| Compound | Symmetry | Method | Cell volume per atom [Å^3/atom] |
|---|---|---|---|
| trigonal AlIn₂Sb₃ | P3m1 | DFT (PBEsol) | 33 |
| orthorhombic EuMnSi | Pnma | PBE+U | 23 |